First-principles data

1. Σ3 (111)[1-10] symmetric tilt grain boundary in fluorite NiSi2: DFT (r2SCAN) shortest Ni-Ni distance 3.75 Å, shortest Ni-Si distance 2.23 Å, shortest Si-Si distance 2.40 Å